First-principles data

The band of the antisymmetric C-H stretch of CH3 bonded to three Mo (one mode per cell) at the reacting site after the step OMe* → O* + CH3* (earlier: OMe is adsorbed alone) on pristine Mo(110) slab (in-plane cell area of 1.1 nm²) was studied in r²SCAN+rVV10 (remark: such values missed their lab check in r2SCAN+rVV10; the product may have lower forms), where its harmonic vibrational frequency equals 2710 cm⁻¹, its ν_anh (Morse estimate) equals 2578 cm⁻¹ and its harmonic wavenumber after deuteration (H → D) equals 1998 cm⁻¹.

Within ωB97X-D3(BJ), the precursor complex in the gas-phase ligand metathesis of MoO2Cl2 with In(CH3)3 giving MoO2(CH3)Cl and In(CH3)2Cl (S = 0) is found to have an entropy with respect to the infinitely separated reactants (298 K, 1 bar) of -160.4 J/(mol K) and a Hirshfeld charge of the first reactant fragment of 0.12 e.

cerium-doped HfO2 in the polar Pca2_1 phase, Ce on 12.5% of cation sites ((001) film, -2% biaxial strain, one Hf28Ce4O64 SQS) was studied in r²SCAN+rVV10, where its ρ equals 10.271 g/cm3 and its effective polar phonon frequency ω_eff equals 310 cm⁻¹.

Within HSE06-D3(BJ)//r²SCAN+rVV10, the reaction TiCl3* → TiCl2* + Cl* (further dissociation; following TiCl4 → TiCl3* + Cl*; the grafted Ti is bonded to two O of the surface) on bare (10-10)-oriented wurtzite ZnO substrate (A = 1.34 nm² per surface cell) (remark: not checked against measurements) is found to have an Ea of 0.38 eV and an Ea,rev of 1.12 eV.

Si-H scission by HF (aq., Si(SiH3)3-H cluster for Si) (explicit solvation by 2 further H2O, 1 mol dm⁻³ etchant, by an associative mechanism) was studied in r²SCAN-D4/SMD//B3LYP-D4 (remark: this method missed its lab check; the change with temperature is unreliable), where its base-10 logarithm of the per-bond Eyring rate in s⁻¹ at 80 °C and an etchant concentration of 1 mol L⁻¹ equals -5.2.

Within r²SCAN+rVV10 + harmonic transition-state theory on rescaled r²SCAN geometries and vibrations, H migration by the interstitial mechanism in Ti3SiC2 [P63/mmc] (no tunneling, in the fastest direction, within the (001) plane, under 1 bar of H2, as if the solution stayed dilute and no compound formed) (remark: not checked against measurements) is found to have a base-10 logarithm of the permeability in atoms per meter per second at 100 °C of 9.3, a base-10 logarithm of the permeability in atoms per meter per second at 400 °C of 13.6 and a base-10 logarithm of the permeability in atoms per meter per second at 800 °C of 15.7.

The reaction SiH2Cl2(g) + Cl* → H* + SiHCl3(g) (exchange with a surface group; the two bonds swap partners) at a surface Ge atom on Ge(001)-2x1:Cl (A = 2.56 nm² per surface cell) was studied in transition-state theory on ωB97M-V//r²SCAN+rVV10 (remark: not checked against measurements), where its log10 of the number of barrier crossings per second per free site from the gas at 1 Torr, 300 °C equals -9.2, its log10 of the number of barrier crossings per second per free site from the gas at 1 Torr, 400 °C equals -7.6, its log10 of the number of barrier crossings per second per free site from the gas at 1 Torr, 500 °C equals -6.4, its log10 of the surface reaction rate constant in s⁻¹, starting from the adsorbed state, at 300 °C equals -0.1, its log10 of the surface reaction rate constant in s⁻¹, starting from the adsorbed state, at 400 °C equals 1.7 and its log10 of the surface reaction rate constant in s⁻¹, starting from the adsorbed state, at 500 °C equals 3.0.

gaseous HfCl3(OMe) (name: trichloro(methoxo)hafnium) was studied in G0W0@ωB97X-D3(BJ)//ωB97X-D3(BJ) (remark: not checked against measurements), where its vertical ionization energy from occupied level 7 (counted from the HOMO, degenerate levels as one) equals 13.6 eV, its vertical ionization energy from occupied level 8 (counted from the HOMO, degenerate levels as one) equals 16.4 eV, its vertical ionization energy from occupied level 9 (counted from the HOMO, degenerate levels as one) equals 16.6 eV, its vertical ionization energy from occupied level 10 (counted from the HOMO, degenerate levels as one) equals 23.0 eV, its vertical ionization energy from occupied level 11 (counted from the HOMO, degenerate levels as one) equals 24.6 eV and its vertical ionization energy from occupied level 12 (counted from the HOMO, degenerate levels as one) equals 31.2 eV.